* Mg2MnNi3 in P63/mmc: DFT (LDA) density of states within about 0.4 eV of the Fermi level 0.676 states/eV per atom, spin polarisation near the Fermi level 11.06 %, largest spin moment on one atom 3.367 μB
* rhombohedral Y8PtSe3S4 in R-3m, neutral Se vacancy defect, 32-atom host supercell: HSEsol density of states within about 0.4 eV of the Fermi level 0.417 states/eV per atom